ZrTa₂CN₂ in P3m1 by BLYP (remark: doubtful: it includes the strain energy of another functional's geometry) → formation energy from the elements -0.96 eV atom⁻¹
HfSc₂O in P6₃/mmc by PBEsol → C33 224.3 GPa, C44 54.89 GPa, Poisson's ratio νH in the Hill approximation 0.249, longitudinal sound velocity vl (polycrystalline) 5.350 km/s, transverse sound velocity vt of the polycrystalline aggregate 3.095 km/s, Debye temperature from elastic constants 401.2 K
NaEu₄Ba in P4/mmm by PET-OMat-S (machine-learned potential) → C44 11.38 GPa, Poisson's ratio νH in the Hill approximation 0.297, longitudinal sound velocity vl (polycrystalline) 2.055 km/s, transverse sound velocity vt of the polycrystalline aggregate 1.103 km/s, Debye temperature from elastic constants 102.2 K
ZrHf₃O₈ in P2/m by PET-OMat-S (machine-learned potential) → bulk modulus K 207 GPa
Ca₂Rb₂PAs in P4mm by r2SCAN → electron band mass 0.27 m_e
HfTiAg in P4/nmm by vdW-DF-cx → electronic DOS in a window of about ±0.2 eV centered on the Fermi energy 0.707 states/eV per atom
IrZrP in F4̄3m by r2SCAN → computed direct gap Eg,dir 1.190 eV
BiSb₃Te₄I₄ in P3m1 by rVV10 → formation energy from the elements -0.45 eV atom⁻¹
Co₃Ti₂Lu in P4/mmm by r2SCAN (remark: doubtful: the cells may be in different spin or electronic states, so their differences needn't come from the stated change) → highest Gamma-point phonon wavenumber of the calculated cell 319.7 1/cm
Cd3HgZn3S7 in R3m by DD-RSH-CAM+SOC → computed direct gap Eg,dir 2.084 eV
NiAgMo₆ in Pm3̄ by PBEsol → bulk modulus K 255 GPa
Ge₂SiC in P4̄m2, at 6 GPa by TPSS → atomic volume 16.0 A^3/atom